Computed values

SbNS2Cl6 (Immm) by r2SCAN+D3(BJ) => mean electron effective mass 0.59 electron masses
TaCoNi2 (P4/mmm) by r2SCAN+SOC => density of states within about 0.2 eV of the Fermi level 0.214 states/eV per atom
YLu5Ru4Ni2 (I4/mmm), at 1.5 GPa by PBEsol => density of states within about 0.4 eV of the Fermi level 0.535 states/eV per atom
Li3MgPd4Zn4 (Cm) by r2SCAN => density 7.221 g/cm³, mean distance to the nearest neighbour 2.644 Å, lattice constant a 5.673 Å, lattice constant b 8.670 Å, lattice constant c 6.996 Å, β of the conventional cell 101.8 °
TiCo2As2 (P-3m1), +1.5% uniaxial strain along [1-100] by LDA => density of states within about 0.2 eV of the Fermi level 0.849 states/eV per atom
CrBiTe2 (R-3m), at 3 GPa by PBEsol => density of states within about 0.4 eV of the Fermi level 0.488 states/eV per atom
SnHgZn2S4 (I-42m) by TASK (remark: doubtful) => mean electron effective mass 0.72 electron masses
CsSrCaO6Br (R3), on the lattice of CsSrCaO6I by r2SCAN => mean electron effective mass 0.87 electron masses
Nb2CrMn3Ru6 (C2/m) by HSE06 => net magnetic moment 1.15 μB per atom
SnWO5 (C2) by MS2 (remark: doubtful: it includes the strain energy of another functional's geometry) => formation energy -1.96 eV per atom
ordered Al0.5In0.5S (R-3m) by PET-MAD-S 1.6 (machine-learned potential) (remark: without LO-TO splitting) => highest zone-center phonon frequency 403 cm⁻¹
H4MnO2Cl2 (C2/m), -1.5% uniaxial strain along [001] by LDA+U (remark: not the ground state) => net magnetic moment 0.56 μB per atom